DFT results

Compound & Space group & Method & Magnetic moment per atom [Bohr magnetons per atom] \\
\hline
Sr₂NiAl₃O₈ & P2₁ & PBE+U & 0.21 \\